Simulation summary

1. Ta2NbC3 (Immm), -1.2% uniaxial strain along [100]: DFT-PBEsol average volume per atom 10.9 Å3/atom
2. defect chalcopyrite ZnGa2S4 (I-4, tetragonal), +0.5% [100] uniaxial strain: DFT (LDA) calculated smallest direct gap 2.187 eV